Computed values

F⁻-induced Si–Ge bond scission in the SiGe model cluster Si(OH)F₂-GeH₃ in water, extra explicit waters: 3, etchant: 1 M, mechanism: associative, path: alternative to the lowest found; ωB97M-V/C-PCM//B3LYP-D4 (remark: this method missed its lab check; ωB97M-V's barriers for Ge and SiGe are far above those from measured etch rates); free energy of activation ΔG_act (25 °C, max. rise from reactants or any prior minimum) 48.4 kJ/mol